When Ag5Ga4 [#139] is calculated with r2SCAN, the mean Bader basin volume (Ag) is 17.7 Å³ and the mean Bader basin volume (Ga) is 16.9 Å³. When Gd3CmZr4O14 [R-3m] is calculated with r2SCAN, the mean Bader basin volume (Gd) is 14.7 Å³, the mean Bader basin volume (Cm) is 17.0 Å³, the mean Bader basin volume (Zr) is 10.0 Å³ and the mean Bader basin volume (O) is 14.0 Å³.